Calculated properties

When a (011) slab of Cu11Y3 (Immm) is calculated with r2SCAN, the r2SCAN E_ads(CH4, molecular) is -0.17 eV. We ran HSE06 on BiLiBr4 (C2/m) and found that its theoretical bandgap energy is 3.11 eV. We ran HSE06 on NaCuCO7S (P2_1) and found that its theoretical min. direct gap is 2.40 eV. When LiMnC2O6 (P-1) is calculated with r2SCAN+U, the total magnetic moment per atom is 0.00 μB/atom.